DFT results

Crystal, Space group, Case, Functional, Result
ReSTe, -, two-dimensional structure, DFT (PBE), density of states within about 0.2 eV of the Fermi energy 0.869 states/eV per atom; mean in-plane stiffness (2D Young's modulus) 77.20 N/m
Cu7Zn, P2/m, -, AM05, N(E_F) 0.277 states/eV per atom